With r2SCAN-D4//ωB97X-D3(BJ), we obtain for the gas-phase dissociative electron attachment e⁻ + SiH(OMe)2 → SiH(OMe)⁻ + OCH3 (remark: not checked against measurements) a thermodynamic threshold energy at 0 K of 2.81 eV.
With ωB97M-V//ωB97X-D3(BJ), we obtain for gaseous MnCl(CO)4 (name: tetracarbonylchloromanganese) a Mn 3d character of the orbital vacated on vertical ionization of 68 %, a Cl 3p character of the orbital vacated on vertical ionization of 16 %, an O 2p character of the orbital vacated on vertical ionization of 8 %, a C 2p character of the orbital vacated on vertical ionization of 6 % and a r.m.s. radius of the orbital that loses an electron on vertical ionisation of 1.6 Å.
Calculations on P at the coincidence interface of Mo(110) with TiN(001) (one solute atom per 0.84 nm², matched at 12:10 surface cells, rotated by 26.2°, TiN strained by -1.9% and -4.1%) with r²SCAN (remark: this method missed its lab check; an idealized interface, with no sites tried inside the TiN; the fracture surfaces are metastable) yield a change in ideal work of separation per segregant atom, Rice-Wang thermodynamic model, segregant on the TiN fracture surface (negative if embrittling) of 3.01 eV and a solute-induced change in the work of separation per unit area, with the solute left on the TiN fracture surface of 0.57 J m-2.
With TASK on r2SCAN geometries, we obtain for GaAs (F-43m) at a substitutional Se doping level of 8.1×10²⁰ cm⁻³ (As-site dopant fraction x = 3.7%) (periodic neutral impurities, r2SCAN lattice of the undoped host, spin-orbit coupling neglected) (remark: not checked against measurements) a conduction valley offset ΔEL from the band edge (undoped host) of 0.337 eV and a change with doping in the height of the L valley above the conduction band edge of 0.059 eV.